{"compound": "freestanding HfO2 membrane with (101) faces and 6 cation layers, derived from the tetragonal P42/nmc polymorph", "system": "hkl for a 3.6 × 3.6 × 5.2 Å cell, adsorbate-free, 2 Hf → Y substitution + 1 O vacancy per 45 Å² cell, Y in cation layer 1 from the surface", "method": "r2SCAN on r2SCAN+rVV10 geometries", "remark": "not checked against measurements; the doped film is only metastable", "ΔE_sol (host + bixbyite Y2O3 → doped host + monoclinic HfO2) [eV per Y]": -0.885, "change in vacuum-level offset upon doping (face nearer the dopants minus far face) [eV]": -0.11}